Computed values

Compound  Symmetry  Case  Functional  Remark  Result
Ti<sub>6</sub>Ni<sub>7</sub>Al<sub>16</sub>  Fm-3m  -  BLYP  -  density of states within about 0.4 eV of the Fermi level 0.422 states/eV per atom
Ca<sub>2</sub>Co<sub>3</sub>O<sub>8</sub>  C2/m  -  DFT (PBEsol)  -  density of states within about 0.4 eV of the Fermi level 0.534 states/eV per atom; spin polarisation near the Fermi level -60.75 %; largest spin moment on one atom 0.738 μB
CuSbSnS<sub>4</sub>  Imma  Cu<sub>i</sub> (q = 0), 28-site supercell  DFT (r2SCAN)  -  density of states within about 0.4 eV of the Fermi level 0.185 states/eV per atom
Sn<sub>4</sub>SiGe<sub>5</sub>  Cm  -  optPBE-vdW  -  density of states within about 0.4 eV of the Fermi level 0.091 states/eV per atom
silver copper tin selenide Ag2CuSnSe4  I-42m, #121  neutral Cu antisite on the Ag site, 32-atom simulation cell  DFT (r2SCAN)  -  density of states within about 0.4 eV of the Fermi level 0.506 states/eV per atom
Ta5MoIr6  Pm  -  DFT (PBEsol)  -  density of states within about 0.4 eV of the Fermi level 0.714 states/eV per atom; energy of mixing from MoIr and TaIr in the Pmma structure -6.242 meV/atom
Nb<sub>2</sub>CuZn<sub>3</sub>  P6<sub>3</sub>/mmc  -  DFT (PBEsol)  -  density of states within about 0.4 eV of the Fermi level 0.843 states/eV per atom
MgMnIn4S8  R3m  Hg substituting for In (4-fold site), 1 in 8  optB86b-vdW  not the ground state  density of states within about 0.4 eV of the Fermi level 0.156 states/eV per atom; spin polarisation near the Fermi level 67.73 %; net spin moment of the cell 8.994 μB; largest spin moment on one atom 4.092 μB
Sn<sub>4</sub>Si<sub>2</sub>Ge<sub>5</sub>N  Amm2  dopants on mutually distant sites  WC  -  density of states within about 0.4 eV of the Fermi level 0.178 states/eV per atom
Au<sub>2</sub>SnBi  P-6m2  -  hybrid DFT (HSE06)  -  density of states within about 0.4 eV of the Fermi level 0.369 states/eV per atom
Ca<sub>2</sub>Pd<sub>3</sub>AuSi<sub>4</sub>  P-4m2  Cd<sub>Au</sub>, 1 in every 4 substituted  OFR2  -  density of states within about 0.4 eV of the Fermi level 0.454 states/eV per atom
Ti2W5  Fmmm  -  DFT (r2SCAN)  -  density of states within about 0.4 eV of the Fermi level 0.797 states/eV per atom
ScRhIn5  P4/mmm  -  r2SCAN+D3(BJ)  -  density of states within about 0.4 eV of the Fermi level 0.319 states/eV per atom
MgLa<sub>3</sub>Al<sub>2</sub>  P4/mmm  Ga<sub>Al</sub>, 1 in every 8 substituted  OFR2  -  density of states within about 0.4 eV of the Fermi level 0.757 states/eV per atom
TiTaNiAu  P4mm  -  hybrid DFT (HSE06)  -  density of states within about 0.4 eV of the Fermi level 0.372 states/eV per atom
ZrCoSi  P21/m  Al substituting for Si (next to 3 Co and 6 Zr), 1 in 12  hybrid DFT (HSE06)  doubtful: the average over energy may be far from the value at the Fermi level itself, and can even change the other way  density of states within about 0.4 eV of the Fermi level 0.452 states/eV per atom